DFT results

MS1 gives VZr2HfS8 (C222, No. 21) a maximum local spin moment of 1.168 Bohr magnetons. GGA-PBEsol gives K2BaIrO4 (I-4m2) a maximum local spin moment of 1.104 Bohr magnetons. HSE predicts that MoTaHfS6 (R3, No. 146) has a maximum local spin moment of 2.020 Bohr magnetons. Hartree-Fock predicts that C12H24MnN6O2S4 (P2_1/c, No. 14) (pressure: 4 GPa) has a maximum local spin moment of 4.550 Bohr magnetons. PBEsol+SOC predicts that ReMoSe4 (P-6m2, No. 187) (remark: doubtful: the run may have ended in a false, metastable or unconverged electronic or spin state) has a maximum local spin moment of 0.269 Bohr magnetons and a highest atom-resolved orbital moment mL in absolute value of 0.106 Bohr magnetons. TASK predicts that InMoF6 (Fm-3m, No. 225) has a maximum local spin moment of 2.725 Bohr magnetons. SCAN0 gives KCuGaF6 (C2) a maximum local spin moment of 0.871 Bohr magnetons and a median photon energy of the optical transitions of 20.92 eV. PBE+U predicts that ZnEu2As2 (P6_3mc, No. 186) has a maximum local spin moment of 6.710 Bohr magnetons. HSE predicts that VCr2CdO6 (R3, No. 146) (+3% [11-20] uniaxial strain) has a maximum local spin moment of 2.617 Bohr magnetons. HSE06+D3(BJ) gives VHf2Se4Te2 (C2/m, No. 12) (pressure: 6 GPa) a maximum local spin moment of 1.796 Bohr magnetons. r2SCAN0 gives SnVZrS6 (P3m1, No. 156) a maximum local spin moment of 1.246 Bohr magnetons. GGA-PBEsol gives MoRaF6 (R-3m, No. 166) (biaxially strained by +2% in the (11-20) plane) a maximum local spin moment of 1.674 Bohr magnetons, a strain energy of 1.856 meV per atom and a direction-averaged in-plane stress σip (positive for tension) of 1.117 GPa. GGA-PBEsol predicts that WMnPb2O6 (C2/m, No. 12) (uud spin arrangement) has a maximum local spin moment of 4.337 Bohr magnetons and an energy relative to the ferromagnetically initialized state of -24.34 meV per Mn atom. TASK gives TaNi2LaO6 (R3, No. 146) a maximum local spin moment of 1.620 Bohr magnetons. HSE predicts that Cr2FeGaN (P4/mmm) (-1.2% biaxial strain in the (001) plane) has a maximum local spin moment of 2.561 Bohr magnetons. HSE predicts that Pd3Fe5Pt2 (P2/m, No. 10) has a maximum local spin moment of 3.552 Bohr magnetons.